DFT results

Compound  Case  Functional  Remark  Result
amorphous SiO₂ with 4.1 OH per 100 Å² of surface  reaction O-[C5H13O2Si]* + MoOCl4 → O-MoCl4(O[C5H13O2Si])* at a full inhibitor layer of trimethoxy(propyl)silane (bound by Si(nPr)(OMe)3 + H* → SiC5H13O2* + CH4O; 2.8 per nm²), less one molecule per cell,, surface cell area 1.45 nm², p = 10 Pa  transition-state theory on r2SCAN+rVV10  not checked against measurements; an unconfirmed saddle; one patch of a glass that a learned potential made; the product can fall back, so it assumes a further step that takes 1 s; the slab has a lower form; with estimated vibrations  log10(r_net / s⁻¹) per site at 250 °C, competing reactions neglected -15.8; log10(r_net / s⁻¹) per site at 400 °C, competing reactions neglected -14.0; log10(r_net / s⁻¹) per site at 550 °C, competing reactions neglected -14.0
bare W(110)  reaction [C2H6N]* + Hf(MeCp)2Me(OMe) → Me* + [C2H6N]Hf(MeCp)2(OMe) (Hf(MeCp)2Me(OMe) = methoxo(methyl)bis(methylcyclopentadienyl)hafnium) at a full inhibitor layer of bis(dimethylamino)dimethylsilane (bound by SiMe2(NMe2)2 → SiC4H12N* + C2H6N*; 1.3 per nm²), 1.48 nm² cell, gas at 10 Pa  transition-state theory on r2SCAN+rVV10  not checked against measurements; from a constrained structure, not a true saddle; the final products' energy is unknown; with estimated vibrations  log10(r_net / s⁻¹) per site at 150 °C, competing reactions neglected -26.9; log10(r_net / s⁻¹) per site at 250 °C, competing reactions neglected -22.8; log10(r_net / s⁻¹) per site at 350 °C, competing reactions neglected -19.9
clean Ru(0001) surface  reaction Zr(NMe2)4 → C8H23N4Zr* + H* (by C-H scission; Zr(NMe2)4 = tetrakis(dimethylamido)zirconium), surface cell area 1.01 nm², p = 10 Pa  transition-state theory on rev-vdW-DF2//r2SCAN+rVV10  this method missed its lab check on sticking probabilities; crowded by its periodic images  log10(r_net / s⁻¹) per site at 150 °C, competing reactions neglected 4.2; log10(r_net / s⁻¹) per site at 250 °C, competing reactions neglected 4.1; log10(r_net / s⁻¹) per site at 350 °C, competing reactions neglected 4.1; log10(r_net / s⁻¹) per site at 450 °C, competing reactions neglected 4.1
amorphous Al₂O₃ with 7.2 OH per 100 Å² of surface  reaction O-H* + HfCl4 → O-HfCl3* + HCl at a full inhibitor layer of (dimethylamino)trimethylsilane (bound by SiMe3(NMe2) + H* → SiC3H9* + C2H7N; 2.7 per nm²), less one molecule per cell,, surface cell area 1.11 nm², p = 10 Pa  transition-state theory on HSE06-D3(BJ)//r2SCAN+rVV10  not checked against measurements; one patch of a glass that a learned potential made; the slab has a lower form; with estimated vibrations  log10(r_net / s⁻¹) per site at 150 °C, competing reactions neglected 1.6; log10(r_net / s⁻¹) per site at 250 °C, competing reactions neglected 3.6; log10(r_net / s⁻¹) per site at 350 °C, competing reactions neglected 4.0
TiN (100), bare  reaction Ru(EtCp)(dmpd) → Ru(EtCp)* + dmpd* (Ru(EtCp)(dmpd) = (2,4-dimethylpentadienyl)(ethylcyclopentadienyl)ruthenium) at a full inhibitor layer of aniline (bound by aniline → C6H6N* + ½ H2; 4.5 per nm²), less one molecule per cell,, surface cell area 1.78 nm², p = 10 Pa  transition-state theory on rev-vdW-DF2//r2SCAN+rVV10  not checked against measurements; a structure isn't fully relaxed; from a constrained structure, not a true saddle; its electronic state is in doubt; the final products' energy is unknown; the inhibitors move aside, over an unknown barrier; with estimated vibrations  log10(r_net / s⁻¹) per site at 150 °C, competing reactions neglected -46.5; log10(r_net / s⁻¹) per site at 250 °C, competing reactions neglected -37.9; log10(r_net / s⁻¹) per site at 350 °C, competing reactions neglected -32.0
amorphous Si3N4 with 4.3 NH2 and 4.3 NH per nm²  reaction Mo(CO)6 → Mo(CO)5* + CO at a full inhibitor layer of HCOOH (bound by HCOOH + NH2* → CHO2* + NH3; 4.3 per nm²), 1.16 nm² cell, gas at 10 Pa  transition-state theory on rev-vdW-DF2//r2SCAN+rVV10  not checked against measurements; an unconfirmed saddle; its edge-sharing tetrahedra may be unusually reactive; one patch of a glass that a learned potential made; the separated products may be too high; the slab has a lower form; with estimated vibrations  log10(r_net / s⁻¹) per site at 150 °C, competing reactions neglected -11.9; log10(r_net / s⁻¹) per site at 250 °C, competing reactions neglected -9.6; log10(r_net / s⁻¹) per site at 350 °C, competing reactions neglected -8.1
clean Cu(111) surface  reaction Co(CO)3(NO) → O* + C3CoNO3*, surface cell area 0.88 nm², p = 10 Pa  transition-state theory on rev-vdW-DF2//r2SCAN+rVV10  this method missed its lab check on sticking probabilities; the product can fall back, so it assumes a further step that takes 1 s; with estimated vibrations  log10(r_net / s⁻¹) per site at 150 °C, competing reactions neglected -3.6; log10(r_net / s⁻¹) per site at 250 °C, competing reactions neglected -3.0; log10(r_net / s⁻¹) per site at 350 °C, competing reactions neglected -3.7; log10(r_net / s⁻¹) per site at 450 °C, competing reactions neglected -4.9
amorphous HfO2 with 6.7 OH per nm²  reaction O-H* + MoCl5 → O-MoCl4* + HCl at a full inhibitor layer of ethanol (bound by EtOH + OH* → C2H5O* + H2O; 5.9 per nm²), 1.19 nm² cell, gas at 10 Pa  transition-state theory on optB88-vdW//r2SCAN+rVV10  not checked against measurements; from a constrained structure, not a true saddle; one patch of a glass that a learned potential made; with estimated vibrations  log10(r_net / s⁻¹) per site at 250 °C, competing reactions neglected -4.4; log10(r_net / s⁻¹) per site at 400 °C, competing reactions neglected -3.9; log10(r_net / s⁻¹) per site at 550 °C, competing reactions neglected -3.5
amorphous MoO₃ slab with a surface OH density of 4.1 per nm², modeling the native oxide on molybdenum  reaction OH* + H2 → H* + H2O, surface cell area 1.46 nm², p = 10 Pa  transition-state theory on optB88-vdW//r2SCAN+rVV10  r2SCAN+rVV10 missed its lab check on barriers; a higher saddle may lie on the way; a lower path may exist; one patch of a glass that a learned potential made; other bonds change too  log10(r_net / s⁻¹) per site at 150 °C, competing reactions neglected -17.7; log10(r_net / s⁻¹) per site at 250 °C, competing reactions neglected -13.1; log10(r_net / s⁻¹) per site at 350 °C, competing reactions neglected -10.0; log10(r_net / s⁻¹) per site at 450 °C, competing reactions neglected -7.7
Cu2O(100) with 5.6 bridging OH per nm² (a model of copper's native oxide)  reaction O-H* + HfCpCl3 → O-Hf(C5H5)Cl2* + HCl (HfCpCl3 = trichloro(cyclopentadienyl)hafnium), 1.43 nm² cell, gas at 10 Pa  transition-state theory on rev-vdW-DF2//r2SCAN+rVV10  this method missed its lab check on sticking probabilities; includes a rearrangement of the surface  log10(r_net / s⁻¹) per site at 150 °C, competing reactions neglected 3.0; log10(r_net / s⁻¹) per site at 250 °C, competing reactions neglected 2.1; log10(r_net / s⁻¹) per site at 350 °C, competing reactions neglected 1.4; log10(r_net / s⁻¹) per site at 450 °C, competing reactions neglected 1.0